DFT results

1. La$_{2}$RhAu (space group P2$_{1}$/m, #11), (11-2)-oriented surface: r2SCAN work function 2.96 eV
2. DyCu₂Ge₂(116) surface (space group I4/mmm): r2SCAN work function 4.07 eV
3. ZrNiGe$_{2}$ (space group P4/nmm, #129), (001)-oriented surface: r2SCAN work function 4.40 eV
4. Zr2GaN (space group P63/mmc), (10-10) surface: r2SCAN work function 3.57 eV
5. Ir2InB2 (space group I4/mmm), (101) surface: r2SCAN work function 4.74 eV
6. TiMoRe2 (space group Fm-3m), (221) surface: r2SCAN+rVV10 work function 4.33 eV
7. Gd$_{2}$PdAl$_{3}$ (space group P6$_{3}$/mmc, #194), (10-10)-oriented surface: r2SCAN work function 3.10 eV
8. Ti3Pt (space group Pm-3n), (111) surface: r2SCAN work function 3.59 eV
9. Zr$_{4}$Cu$_{3}$ (space group I4/mmm, #139), (001)-oriented surface: r2SCAN work function 3.99 eV
10. Ti$_{5}$ON$_{4}$ (space group Immm, #71), (011)-oriented surface: r2SCAN work function 3.14 eV
11. RhAuBe2 (space group Fm-3m), (210) surface: r2SCAN work function 4.69 eV
12. VZn$_{2}$ (space group I4/mmm, #139), (001)-oriented surface: r2SCAN work function 4.43 eV
13. Ni$_{3}$CoO$_{6}$ (space group R-3, #148), (01-18)-oriented surface: r2SCAN work function 6.25 eV
14. YTi$_{2}$Ir$_{2}$ (space group I4/mmm, #139), (001)-oriented surface: r2SCAN work function 3.36 eV
15. Mn (space group P4$_{1}$32, #213), (110)-oriented surface: r2SCAN work function 3.85 eV [expt.: Mn (I-43m): work function 4.1 eV (photoelectric)]
16. La$_{3}$Ga$_{4}$ (space group R-3, #148), (10-10)-oriented surface: r2SCAN work function 3.42 eV
17. Ba$_{12}$CaAu$_{7}$ (space group R-3, #148), (4-1-32)-oriented surface: r2SCAN work function 2.38 eV
18. Lu$_{2}$Ni$_{2}$Al (space group Immm, #71), (001)-oriented surface, spin-paired calculation: LDA work function 2.77 eV
19. Mg$_{3}$Al$_{2}$ (space group P4$_{1}$32, #213), (210)-oriented surface: r2SCAN work function 3.85 eV
20. Zr$_{2}$O (space group Pbcn, #60), (120)-oriented surface: r2SCAN work function 3.33 eV
21. TiMnIr$_{2}$ (space group P4/mmm, #123), (101)-oriented surface: r2SCAN work function 4.29 eV
22. Sr2PdSn6 (space group Cmce), (111) surface: r2SCAN work function 3.71 eV
23. Ti$_{12}$SnSb$_{3}$ (space group Pmmm, #47), (122)-oriented surface: r2SCAN work function 3.67 eV
24. Ni3RhSi4 (space group P21/m), (012) surface, no spin: RPBE work function 4.52 eV
25. SrPm4S5 (space group R-3m), (10-17) surface: r2SCAN work function 2.65 eV
26. V$_{5}$Si$_{4}$ (space group Pnma, #62), (011)-oriented surface: r2SCAN work function 4.71 eV
27. antiperovskite La3AlN (space group Pm-3m), (211) surface: PBEsol work function 2.56 eV
28. HfZr$_{2}$Rh$_{3}$ (space group Cmcm, #63), (311)-oriented surface: r2SCAN+rVV10 work function 4.17 eV
29. Ag$_{8}$Al$_{3}$ (space group C2/m, #12), (20-5)-oriented surface: r2SCAN work function 4.34 eV
30. Pr$_{2}$Al$_{2}$Ge (space group Immm, #71), (010)-oriented surface: r2SCAN work function 3.63 eV
31. Ti$_{5}$Zn$_{2}$Al (space group P4/mmm, #123), (110)-oriented surface: r2SCAN work function 3.80 eV
32. Hf$_{4}$TaRu$_{5}$ (space group P4/mmm, #123), (105)-oriented surface: r2SCAN work function 4.47 eV